PBEsol on HSE06 geometries gives Be_C-C_i in cubic diamond (carbon) (charge -1, spin 1/2, about C1 symmetry) (remark: this charge is never the stable one) an integrated spin density summed over all Be sites of 0.01 electrons and an integrated spin density summed over all C sites of 0.99 electrons.
DD-PBE0 on HSE06 geometries predicts that Be_Si-Sc_Si in 4H-carborundum (4H polytype, charge -2, spin 1/2, on the hexagonal site of Si and the quasi-cubic site of Si, about Cs symmetry) has an integrated spin density summed over all Be sites of 0.01 electrons, an integrated spin density summed over all C sites of 0.84 electrons, an integrated spin density summed over all Sc sites of 0.10 electrons and an integrated spin density summed over all Si sites of 0.04 electrons.